Computed values

At the GGA-PBE level, ordered GeTe0.5Se0.5 (space group Pm, No. 6) (remark: doubtful: it includes the strain energy of another functional's geometry) shows an energy of mixing from GeTe and GeSe in the R3m structure of 15.97 meV/atom.